DFT results

[r²SCAN] As1 Ca5 P7 [Cm]: average distance between each P atom and its closest neighbour = 2.164 Å, average distance between each As atom and its closest neighbour = 2.275 Å